{"formula": "gaseous Yb(bipy)(S2CNEt2)3", "case": "from the crystal with space group P21/c, 4 formula units per primitive cell", "xc": "rev-vdW-DF2", "molecular dipole moment [D]": 4.83, "Yb-S bond length (avg.) [angstrom]": 2.772, "Yb-N bond length (avg.) [angstrom]": 2.454}
{"formula": "H-terminated Si(100)-(2×1), one H per surface dimer atom", "case": "reaction AcOH → C2H4O2* (in which the surface's Si-Si bond parts; AcOH = acetic acid), in-plane cell area 1.18 nm², pressure of the gas 10 Pa", "xc": "transition-state theory on optB88-vdW//r2SCAN+rVV10", "remark": "r2SCAN+rVV10 missed its lab check on sticking probabilities; with estimated vibrations", "log10 of the first-order rate constant for reaction of the adsorbed species, in s⁻¹, at 250 °C": -2.8}
{"formula": "4H-SiC", "sg": "P63mc", "case": "As on Si's site next to interstitial O, 4H polytype, charge -1, Cs symmetry, atom: the defect's O, with 3 Si as neighbours", "xc": "r2SCAN", "highest single-atom vibrational wavenumber with all other atoms frozen [cm-1]": 734, "Einstein wavenumber along the intermediate principal axis (all other atoms fixed) [cm-1]": 726, "lowest principal Einstein frequency of the atom with the rest of the lattice held fixed [cm-1]": 514}
{"formula": "process ZrI(g) + e⁻ → Zr⁺(g) + I(g) + 2e⁻", "xc": "CCSD(T)//ωB97X-D3(BJ)", "remark": "not checked against measurements; includes a large, rough spin-orbit shift; a ground state's spin is unsure; an atom's spin-orbit lowering may be too small", "reaction threshold energy from thermochemistry at 0 K [eV]": 9.65}
{"formula": "amorphous 4:2:3 indium-gallium-zinc oxide", "case": "O atom (neighbours Ga at 1.92 Å (which has 3 O), Ga at 1.92 Å (4 O), Zn at 1.99 Å (4 O), In at 2.36 Å (6 O); 2.85 Å from the defect) at an O vacancy holding one H (charge -1; as H on metal; the missing O was bonded to 1 In, 1 Ga and 2 Zn; nearest metals Ga at 1.7 Å, Zn at 2.1 Å, In at 2.5 Å, Zn at 2.9 Å and Zn at 3.5 Å)", "xc": "r2SCAN", "remark": "not checked against measurements; a learned potential made the glass; it may ionize in a larger cell; metals trap two of the electrons, and in HSE06 such forms are almost never as stable as charge +1; without the cell's charged background, about 0.2 eV higher per unit of positive charge; with the core hole its sign may differ", "ΔE_B(O 1s, initial state) with respect to the pristine-film O average [eV]": 0.53, "initial-state chemical shift of the O 1s XPS binding energy from the same atom's defect-free value [eV]": 0.52}
{"formula": "amorphous Ga-Zn oxide (Ga:Zn = 5:1)", "case": "Ga atom (neighbours O at 1.85, 1.85, 1.86, 1.89 and 2.29 Å; nearest metal Ga at 3.00 Å; 3.01 Å from the defect) at interstitial H (charge 0; as H on metal; nearest metals Ga at 2.0 Å, Ga at 2.4 Å, Ga at 2.9 Å, Ga at 3.0 Å and Ga at 3.0 Å)", "xc": "LAK on r2SCAN geometries", "remark": "a learned potential made the glass; this form is never the stable one in HSE06", "s-like net spin within the atom's PAW radius [electrons]": -0.001, "p-projected spin density integrated over the atomic PAW sphere [electrons]": -0.001, "local d spin magnetization in the PAW sphere [electrons]": 0.001}
{"formula": "missing O atom with 2 F atoms added, near the boundary of amorphous Al2O3 on amorphous InGaZnO4", "case": "within non-crystalline InGaZnO4, 1.6 Å from interface no. 2", "xc": "r2SCAN", "remark": "one site in one model; not checked against measurements", "E_b relative to 2 free F atoms (positive if bound), at fixed charge q = 0 [eV]": 9.34}
{"formula": "MoSi2", "case": "ledge along [1-11] on the (110)-oriented surface, C11b structure, unreconstructed, one layer high, from the vicinal (4 3 -1) surface with terraces 13.7 Å wide, third lowest-energy edge termination in PBEsol at midway chemical potentials, whose least coordinated atom is Mo with 5 neighbours, with 1 fewer Si atom per period than the crystal and its terraces would have", "xc": "LDA on rescaled PBEsol geometries", "remark": "the same calculation in r2SCAN+rVV10 missed its lab check", "step-edge formation energy per repeat (Δμ at the centre of the window between the elemental limits) [meV]": 1696, "ledge energy per unit length at the centre of the chemical potential window set by the pure elements [meV/Å]": 376.9, "step formation energy per period in the Mo-rich limit (μ_Mo of pure Mo) [meV]": 1260, "step formation energy per period in the Si-rich limit (μ_Si of pure Si) [meV]": 2132}
{"formula": "low-density a-InGaZnO4 (ρ = 5.24 g/cm³)", "case": "O atom (bonded to 1 In, 1 Ga and 2 Zn; 3.28 Å from the defect) at an O vacancy (charge +2; the missing O was bonded to 1 Ga and 2 Zn; nearest metals Zn at 2.1 Å, Zn at 3.1 Å, Zn at 3.3 Å, Zn at 3.4 Å and In at 3.4 Å)", "xc": "r2SCAN", "remark": "such values missed their lab check; a learned potential made the glass; includes a lasting rearrangement of the glass", "oxygen-17 quadrupolar coupling C_Q [MHz]": 1.16, "electric field gradient asymmetry parameter": 0.30}
{"formula": "amorphous SiO2 with 4.1 OH per nm²", "case": "reaction O-H* + O-AlEt2* → (O)2AlEt* + C2H6 (later ligand exchange; following O-H* + AlEt3 → O-AlEt2* + C2H6; the grafted Al is bonded to one O and one OH of the surface), 1.45 nm² cell", "xc": "rev-vdW-DF2//r2SCAN+rVV10", "remark": "r2SCAN+rVV10 missed its lab check on barriers; a higher saddle may lie on the way; one patch of a glass that a learned potential made", "reaction barrier [eV]": 0.49, "energy barrier of the reverse surface reaction, from adsorbed products [eV]": 1.64}
{"formula": "Mo occupying a single Si vacancy 3.1 Å below the δ-Ni2Si(100) surface with Ni termination", "case": "lattice parameters b < a < c", "xc": "r2SCAN+rVV10 on rescaled rev-vdW-DF2 geometries", "remark": "the same calculation in rev-vdW-DF2 missed its lab check on pure metals; reference state: metastable, as a structure with a displaced host atom lies lower", "energy change on moving the impurity to this site from an equivalent site 3.5 Å below the surface [eV]": 0.08}
{"formula": "polar orthorhombic (Pca21) HfO2 with Mg on 9.38% of the cation sites and compensating vacancies on 4.69% of the O sites", "case": "zero external stress, random alloy modelled by one Hf29Mg3O61 SQS", "xc": "r2SCAN+rVV10", "crystal volume per cation-sublattice site [Å^3]": 32.87, "avg. polar displacement of anions vs. ideal fluorite lattice sites [angstrom]": 0.231}